Computed values

| Crystal | Space group | System | Method | Result |
|---|---|---|---|---|
| Ga2GeTe | I-42d, no. 122 | B-for-Ge substitution (B(Ge)), growth conditions giving the lowest defect formation energy | r2SCAN+rVV10 with HSE06 band edges | defect formation energy at mid-gap 0.71 eV |
| Mg2TeSe | I-42d | (101) surface, ending in half a plane of Te over Mg | r2SCAN+rVV10 | γ_avg 0.63 J/m^2; energy of filled surface states above the top of the valence band 0.40 eV; half the trace of the mean surface stress tensor (tensile positive) 0.2 N/m |
| NiSc7Br12 | R-3 | (11-20) surface, ending in Br over Br, Br and Sc | r2SCAN+rVV10 | direction-averaged surface stress (tensile positive) 0.0 N/m |
| In5Ag2Mg4 | P2/m, no. 10 | (100) facet, top layer a half layer of In, then In and In | r2SCAN | work function Φ 4.13 eV |